DFT results

121Sb Mössbauer spectroscopy of ScZr3Sb2 (scandium zirconium antimonide) (space group I4mm) was studied in r2SCAN, where its ⟨δ⟩ relative to InSb equals 2.26 mm/s.